According to rev-vdW-DF2, Pt2SeS (space group Fmmm) (-1.5% uniaxial strain along [100]) has a lowest optical phonon at the zone centre (negative if imaginary) of 60.90 cm⁻¹. According to BLYP, CsRbK2CdAs2 (space group R3m) has a mean electron effective mass of 0.26 m_e. According to DFT (LDA), Pd4VW (space group P4/mmm) has a theoretical band gap of 0.00 eV. According to WC, InVF3 (space group Pm-3m) (biaxially strained by -3% in the (111) plane) has a net magnetic moment of 0.00 μB/atom. At the DFT (PBEsol) level, Ga3AlP3Sb (space group R3m) shows a mean electron effective mass of 0.13 m_e. At the revTPSS level, In2Ba3O5Se (space group P4/mmm) shows a mean electron effective mass of 0.18 m_e. At the hybrid DFT (HSE06) level, SnTi3 (space group Pm-3m) (-0.5% uniaxial deformation along [111]) (remark: doubtful) shows a mean Fermi velocity of 2.221 10⁵ m/s. According to DFT (PBEsol), SiGeN2O (space group P1) (biaxially strained by -0.75% in the (001) plane) (remark: without LO-TO splitting) has a highest zone-center phonon frequency of 938 cm-1. At the hybrid DFT (HSE06) level, cadmoselite (CdSe) shows a theoretical band gap of 1.57 eV. Experimentally, it has a band gap of 1.75 eV (hexagonal). According to DFT (PBEsol), MgGeP2 (space group Pna21) has a static dielectric constant of 11.9. At the DFT (PBEsol) level, Ti2CaN3 (space group Immm) shows a phonon-limited resistivity at 300 K of 40.1 μΩ cm. At the TPSS level, Zr2S3Se (space group Pm) (remark: doubtful: it includes the strain energy of another functional's geometry) shows a formation energy of -1.54 eV/atom.